{"formula": "perovskite-phase BaZrO3", "case": "0% biaxially strained (001) film, C2/m structure, pseudo-cubic axes a ≤ b, single-domain fixed-strain response at 0 K", "xc": "DFT-PBEsol", "remark": "not checked against measurements; its symmetry isn't settled", "large-signal out-of-plane permittivity over ±1 MV/cm": 54.3, "induced polarization along the film normal at E = 1 MV/cm [μC cm⁻²]": 4.72, "ESD (1 MV/cm, field normal to film) [J/cm³]": 2.39}
{"formula": "SiCl2I2 adsorbed on Si-terminated MnP-type RhSi(011) (axes b < a < c)", "xc": "optB88-vdW//rev-vdW-DF2", "remark": "the same calculation in rev-vdW-DF2 missed its lab check", "adsorption energy E_ads (negative = bound) [eV]": -0.95, "E_f (vs. HCl(g), SiH4(g), HI(g), H2(g)) [eV]": -3.90}
{"formula": "non-crystalline In–Ga–Zn oxide with [In]:[Ga]:[Zn] = 3:1:2", "case": "Zn atom (bonded to 4 O; 3.00 Å from the defect) at an O vacancy holding one H (charge -1; as H on metal; the missing O was bonded to 2 In and 2 Zn; nearest metals In at 1.3 Å, In at 1.7 Å, In at 2.8 Å, Zn at 3.8 Å and Ga at 3.8 Å)", "xc": "DFT-r2SCAN", "remark": "such values missed their lab check; a learned potential made the glass; metals trap two of the electrons, and in HSE06 such forms are almost never as stable as charge +1", "⁶⁷Zn quadrupole coupling constant (C_Q) [MHz]": -10.3, "quadrupolar asymmetry parameter ηQ": 0.37}
{"formula": "reconstructed, F-bearing fluorinated monoclinic ZrO2(-111) after substitution of F for O (2.3 O sites per nm², 2 F per site)", "case": "reaction O(surface) + F2(g) → 2 F(surface) + 1/2 O2(g), surface area of 1.33 nm² per cell", "xc": "r2SCAN+rVV10", "remark": "not checked against measurements; a rebuilt layer, which a real surface needn't reach", "ΔEr averaged over coverage from 0 to this value [eV]": -4.59}
{"formula": "bare NiAl(110) surface", "case": "N atom (bonded to 2 C and Sn, and to Al of the surface; N-C 1.47 Å, N-Sn 2.45 Å, N-surface Al 1.98 Å; one of 2 alike) of intact adsorbed Sn(NMe2)4, 1.08 nm⁻² coverage", "xc": "r2SCAN on r2SCAN+rVV10 geometries", "remark": "partly dissociated, with a bond stretched by over 18%", "initial-state Bader charge of N (no core hole) [e]": -1.38, "N Bader charge (core-hole state, incl. hole charge) [e]": -1.28, "Bader electron gain ΔN of the adsorbate in response to core ionization (overestimates the transferred charge)": 0.59, "spread of initial-state N 1s binding-energy shifts over like sites (maximum minus minimum) [eV]": 0.09}
{"formula": "overlayer of NH3 on Si-terminated CoSi2(111)", "case": "in-plane cell area 1.12 nm²", "xc": "harmonic free energies on rev-vdW-DF2", "remark": "not checked against measurements; rough, and ignores reactions", "coverage in equilibrium with 10 Pa of NH3 at 200 °C [per nm²]": 0.0, "coverage in equilibrium with 10 Pa of NH3 at 300 °C [per nm²]": 0.0, "coverage in equilibrium with 10 Pa of NH3 at 400 °C [per nm²]": 0.0}
{"formula": "bare C54-phase TiSi2(001)", "case": "reaction MoCl5 → MoCl4* + Cl* at a full inhibitor layer of acetic acid (bound by AcOH → C2H3O2* + H*; 3.2 per nm²), supercell area 1.57 nm², p_gas = 10 Pa", "xc": "transition-state theory on optB88-vdW//r2SCAN+rVV10", "remark": "not checked against measurements; an unconfirmed saddle; other bonds change too; the slab has a lower form; with estimated vibrations", "log10 kr (reverse reaction, kr in s⁻¹) at 400 °C": 0.4}
{"formula": "breaking of the Ge-O bond of GeH3-OH with HF as the aqueous etchant", "case": "3 additional explicit H₂O, etchant at 1 mol L⁻¹, associative reaction path", "xc": "ωB97M-V/SMD//B3LYP-D4", "remark": "this method missed its lab check", "overall free-energy barrier ΔG‡ (25 °C, largest climb from the reactants or any earlier minimum) [kJ mol⁻¹]": 65.6, "log10(k_Eyring/s⁻¹) per bond at 25 °C with 1 mol/L etchant": 1.3, "decimal logarithm of the second-order Eyring rate coefficient per bond in dm³ mol⁻¹ s⁻¹ at 25 °C and infinite dilution": 1.3}
{"formula": "the reaction SiCl3N(CH3)2* → SiCl2N(CH3)2* + Cl* on Si-terminated tetragonal MoSi2(112)", "xc": "optB88-vdW//rev-vdW-DF2", "remark": "not checked against measurements", "surface reaction energy ΔE, each adsorbate in its own cell [eV]": -1.33}
{"formula": "bare Ir(111)", "case": "Cl atom (in C2H6ClSi; bonded to Si, and to Ir of the surface) of reacted SiMe2Cl2 (split into C2H6ClSi (on Ir) and Cl (on Ir)), coverage 0.98 per nm²", "xc": "r2SCAN ΔSCF on r2SCAN+rVV10 geometries", "remark": "its lab check passed, but had no case like this; other products may be lower", "BE(Cl 2p3/2) relative to the Fermi edge with single-line experimental calibration [eV]": 198.75}
{"formula": "Co", "sg": "Fm-3m, #225", "case": "C at a vacancy trap site, FM, equilibrium vacancies, p(CH4) = p(H2) = 1 bar, compound formation neglected", "xc": "RPBE", "remark": "not checked against measurements", "common logarithm of the equilibrium C-to-host atom ratio in solid solution at 100 °C": -36.5, "common logarithm of the equilibrium C-to-host atom ratio in solid solution at 400 °C": -17.5, "common logarithm of the equilibrium C-to-host atom ratio in solid solution at 800 °C": -8.5}
{"formula": "non-crystalline In–Ga–Zn oxide with [In]:[Ga]:[Zn] = 1:1:4", "case": "O atom (bonded to 2 In, 1 Ga and 1 Zn; 3.99 Å from the defect) at an O vacancy (charge 0; the missing O was bonded to 1 Ga and 2 Zn; nearest metals Zn at 1.5 Å, Ga at 1.6 Å, Zn at 1.8 Å, Zn at 3.4 Å and In at 3.6 Å)", "xc": "DFT-r2SCAN", "remark": "such values missed their lab check; a learned potential made the glass", "¹⁷O quadrupolar coupling constant C_Q [MHz]": 3.50, "quadrupolar asymmetry parameter ηQ": 0.54}
{"formula": "Ga–Kr pair (neutral atoms, isolated)", "case": "lowest potential curve found, separated-atom asymptote set to zero", "xc": "scalar-relativistic PBE0", "remark": "not checked against measurements", "V(r = 1.2 Å) [eV]": 58.08, "V(r = 1.3 Å) [eV]": 39.64, "V(r = 1.4 Å) [eV]": 27.23, "V(r = 1.5 Å) [eV]": 18.82, "V(r = 1.6 Å) [eV]": 13.10, "V(r = 1.8 Å) [eV]": 6.493}
{"formula": "monoclinic HfO2", "sg": "P2_1/c, #14", "case": "Si–W complex (SiHf–WHf), charge +2, C1 symmetry, local vibrational mode: the 2nd highest of 2, mainly a stretch of O-Si", "xc": "HSE06 at r2SCAN's lattice", "remark": "its lab check passed, but had no case like this", "harm. freq. [cm^-1]": 877}
{"formula": "otherwise H-covered Si(110)", "case": "reaction SiH2Cl2(g) → SiH2Cl* + Cl* (dissociative adsorption; SiH2Cl goes to the Ge atom and Cl to the Si atom) at two bonded surface atoms (bare Si and bare Ge), 1.25 nm² cell", "xc": "r2SCAN+rVV10", "ZPE(TS) − ZPE(adsorbed state) [eV]": -0.01, "zero-point energy correction to the transition-state energy relative to the separated reactants [eV]": 0.01, "zero-point correction to E_ads before reaction [eV]": 0.02, "zero-point vibrational contribution to the energy of reaction, with the separated reactants as the zero of energy and the product as the final state [eV]": 0.04}
{"formula": "gas-phase reaction SiCl(CH3)3 + HOSiH2OSiH2OH → Si(CH3)3(OSiH2OSiH2OH) + HCl", "case": "second reactant: a molecular model of a pair of neighbouring silanols; surface modeled: silica", "xc": "ωB97X-D3(BJ)", "Si–Cl bond distance (reacting bond, first reactant) [Å]": 2.08, "BO_Mayer(Si–Cl) of the reacting bond in reactant 1": 1.09, "Hirshfeld stockholder charge of the first reactant's silicon atom [e]": 0.39, "H-O distance (shorter reacting bond in the second reactant) [Å]": 0.96, "H-O Mayer bond order (shorter reacting bond in the second reactant)": 0.94, "H-O distance (longer reacting bond in the second reactant) [Å]": 0.97}
{"formula": "LaPt5", "sg": "P6/mmm", "case": "r2SCAN structure", "xc": "r2SCAN+SOC + Boltzmann transport with a constant mean free path", "remark": "the same calculation in r2SCAN missed its lab check; so anisotropic that a polycrystal's value can lie far from the mean", "ordinary low-field Hall coefficient RH for B ∥ a at 295 K (negative for electrons) [×10⁻¹⁰ m³/C]": 1.67, "weak-field ordinary Hall constant at 295 K for a c-axis field (positive if hole-like) [×10⁻¹⁰ m³/C]": 5.54, "ordinary ⟨RH⟩ (295 K, B → 0, orientation average) [×10⁻¹⁰ m³/C]": 2.96}
{"formula": "c-Si", "case": "Ni substitutional (NiSi), μ_tot(q = 0) = 0 μB, μ_tot(q = -1) = 1 μB", "xc": "DD-r2SCAN", "remark": "the spin is unsure; other motions may carry the capture; the carrier changes its orbital on the way; such barriers missed their lab check, and real ones can be far lower", "Marcus barrier for valence-band hole capture by the -1 charge state [eV]": 0.39}
{"formula": "m-Hf0.5Zr0.5O2 (space group P21/c) with substitutional Gd at 6.25% and Sc at 6.25% of cation sites plus charge-compensating vacancies at 3.12% of O sites", "case": "zero stress, one Hf14Zr14Gd2Sc2O62 special quasirandom structure (SQS)", "xc": "DFT-r2SCAN", "remark": "not checked against measurements", "average ion-clamped dielectric constant ε∞": 4.57}
{"formula": "non-crystalline In–Ga–Zn oxide with [In]:[Ga]:[Zn] = 1:3:2", "case": "Ga atom (bonded to 5 O; to 4 O without the defect; 3.53 Å from the defect) at interstitial H (charge -1; as H on metal; nearest metals In at 1.8 Å, Zn at 2.2 Å, Zn at 2.9 Å, Zn at 2.9 Å and Ga at 3.1 Å)", "xc": "LAK on r2SCAN geometries", "remark": "such values missed their lab check; a learned potential made the glass; usually not the lowest form at this charge; includes a lasting rearrangement of the glass; the sign means little, as η is near 1", "⁷¹Ga C_Q [MHz]": -20.2}
{"formula": "O-site N in amorphous Ga-Zn mixed oxide ([Ga]:[Zn] = 2:1)", "case": "O site, first shell in the undefected cell: 2 Ga at 1.85, 2.03 Å + 2 Zn at 2.12, 2.15 Å", "xc": "DD-PBE0", "remark": "a learned potential made the glass; not checked against measurements, and a related check on crystals missed; a single hole may be bound too weakly; one site in one model", "(1-/0) defect level below the bottom of the conduction band [eV]": 1.99, "acceptor ionization energy (1-/0) [eV]": 2.19}
{"formula": "aqueous cleavage of the Si-O bond of SiF2-O in the ring SiF2O(SiH2O)4 (a cluster model of SiO2) by HF with H3O⁺", "case": "3 extra explicit H2O, [preassociated etchant] = 1 M, associative mechanism", "xc": "ωB97M-V/C-PCM//B3LYP-D4", "remark": "this method missed its lab check; in ωB97M-V/SMD it lies below a neighboring minimum, so is no barrier from that side", "ΔG‡(TS2, H transfer) measured from the separated reactants at 25 °C [kJ mol⁻¹]": 54.1, "free energy of the third transition state (Si-O bond breaking) with respect to the isolated reactants at 25 °C [kJ mol⁻¹]": 50.4}
{"formula": "bare TiN(100)", "case": "reaction [C4H9S]* + MoF6 → F* + [C4H9S]MoF5 at a full inhibitor layer of butanethiol (bound by BuSH → C4H9S* + ½ H2; 5.6 per nm²), less one molecule per cell,, 1.78 nm² cell", "xc": "optB88-vdW//r2SCAN+rVV10", "remark": "not checked against measurements; the reference layer relaxed to a lower form", "energy of the separated products relative to the separated reactants [eV]": 0.37}
{"formula": "amorphous-phase Si4O5N2", "case": "one NH3 molecule, most stable site in a single supercell, center 2.17 Å from the nearest unperturbed host atom, shortest guest–host distance d(N–Si) = 1.98 Å", "xc": "PBE0-D3(BJ) on r2SCAN+rVV10 geometries", "remark": "not checked against measurements; a learned potential made the glass", "solution energy (relative to the free gas, negative if bound) [eV]": -1.03}
{"formula": "otherwise clean Si0.75Ge0.25(001)-2×1 with its in-plane lattice constant fixed to that of Si (strain −1.0%)", "case": "reaction Cl* + H* → HCl(g) (recombinative desorption) at the two atoms of one dimer (Ge-Cl and Ge-H), A = 2.36 nm² per surface cell", "xc": "transition-state theory on RPBE//r2SCAN+rVV10", "remark": "r2SCAN+rVV10 missed its lab check on barriers; one random arrangement of the alloy; the products lie above the transition state", "log k (base 10, s⁻¹), 400 °C": 2.8, "log k (base 10, s⁻¹), 600 °C": 5.2, "log k (base 10, s⁻¹), 800 °C": 6.7, "log k (base 10, s⁻¹), 1000 °C": 7.7}
{"formula": "fluorinated silica glass (SiOF) at 7 at.% F (simulated as Si36F8O68)", "case": "reaction Si-O + H2 → Si-H + H-O of one molecule with one Si-O bond, one bond chosen as representative, 1.62 Å long, coordination 4 O at the attacked Si and 2 Si at the leaving O, angle at that O 128°", "xc": "transition-state theory on r2SCAN+rVV10", "remark": "not checked against measurements; the glass is a bond-switching model; a higher saddle may lie on the way; no tunnelling or back reaction", "log10 of the pre-exponential factor in s⁻¹ at 25 °C, including the zero-point contribution": 8.7, "base-10 logarithm of the unimolecular rate constant in s⁻¹ for reaction of the pre-reactive complex at 400 °C": -12.3, "log10(r/s⁻¹) for the per-bond rate r at 400 °C and an equilibrium gas pressure of 1 bar": -14.1, "log10 of the pre-exponential factor in s⁻¹ at 400 °C, including the zero-point contribution": 8.7, "base-10 logarithm of the unimolecular rate constant in s⁻¹ for reaction of the pre-reactive complex at 900 °C": -3.5, "log10(r/s⁻¹) for the per-bond rate r at 900 °C and an equilibrium gas pressure of 1 bar": -5.3}
{"formula": "Ga1 In1 O4 Zn1", "sg": "P2/m, #10", "case": "Si–vacancy complex (SiGa–VO), ordered-cation cell, O site, neighbours 2 Ga + 2 Zn, d_avg = 1.99 Å, M = 1 μB (q = +2), M = 0 μB (q = +1), metastable at q = +2", "xc": "HISS", "remark": "one charge is never the lowest (negative U); the pair isn't bound at some charges; this method missed its lab check", "(1+/2+) defect level above the top of the valence band [eV]": 2.38, "(1+/2+) defect level below the bottom of the conduction band [eV]": 1.67}
{"formula": "Ti self-diffusion along the (10-12)[1-210] symmetric tilt grain boundary in hcp Ti", "xc": "RPBE", "remark": "the same calculation in r2SCAN missed its lab check", "titanium self-interstitial migration barrier, [1-210] direction [eV]": 0.17, "titanium self-interstitial migration barrier, [10-1-1] direction [eV]": 0.45}
{"formula": "the third intermediate in the aqueous cleavage of the Si-N bond of SiH(NH2)2-NHSiH3 (a cluster model of hydrogen-rich nitride or polysilazane) by HF2⁻", "case": "3 further explicit waters, etchant at 1 mol/L, associative path; at this point: adduct", "xc": "B3LYP-D4/C-PCM", "distance between the central Si and the leaving N [Å]": 2.016}
{"formula": "3C-SiC", "sg": "F-43m, #216", "case": "F interstitial defect (F_{i}), q = +1, without phonon-carrier scattering", "xc": "HSE06 (partly with r2SCAN force constants) + T-matrix and Boltzmann transport", "remark": "the same calculation in r2SCAN missed its lab check on dopants that give free carriers; the defect's scattering is probably a little low; may not be converged in the phonon mesh; from a small supercell, whose images affect the defect strongly; rough, as an atom is too loosely held to be harmonic", "κph (T = 300 K, n_def = 1 × 10¹⁷ cm⁻³) [W/mK]": 540, "κph (T = 300 K, n_def = 1 × 10¹⁸ cm⁻³) [W/mK]": 533, "phonon contribution to the thermal conductivity at room temperature with 1 × 10¹⁹ defects per cm³ [W/mK]": 480, "300 K lattice thermal conductivity at a defect density of 1E20 cm-3 [W/mK]": 314, "κph (T = 300 K, n_def = 1 × 10²¹ cm⁻³) [W/mK]": 136}
{"formula": "the transition state of the gas-phase ligand exchange Ir(acac)(CO)2 + SiH2Cl2 → IrH(CO)2 + SiHCl2OC(CH3)(CHC(CH3)(O))", "case": "singlet path; acac: acetylacetonate", "xc": "ωB97X-D3(BJ)", "length of the breaking Ir–O bond [Å]": 2.07, "Ir-O Mayer bond order (breaking bond)": 0.47, "length of the breaking Si–H bond [Å]": 1.56, "Si-H Mayer bond order (breaking bond)": 0.68, "Ir···H separation in the nascent bond [Å]": 1.81, "Mayer bond order of the incipient Ir···H bond": 0.30}
{"formula": "non-crystalline In–Ga–Zn oxide with [In]:[Ga]:[Zn] = 5:1:6", "case": "Zn atom (neighbours O at 1.98, 2.02 and 2.05 Å; H at 1.89 Å; nearest metal Zn at 2.82 Å; 1.89 Å from the defect) at an O vacancy holding two H (charge +1; as two H on metals; the missing O was bonded to 4 Zn; nearest metals Zn at 1.8 Å, Zn at 1.9 Å, Zn at 1.9 Å, Zn at 2.1 Å and Ga at 3.5 Å)", "xc": "HSE06 on r2SCAN geometries", "remark": "a learned potential made the glass; the structure isn't a minimum in HSE06; the isotropic part lacks core polarization; this form is never the stable one in HSE06", "zinc-67 isotropic hyperfine constant [MHz]": -9.8, "zinc-67 principal hyperfine parameter A of smallest magnitude [MHz]": -1.7, "⁶⁷Zn hyperfine tensor eigenvalue of second-largest magnitude [MHz]": -13.0, "largest-magnitude ⁶⁷Zn A-tensor principal component [MHz]": -14.7}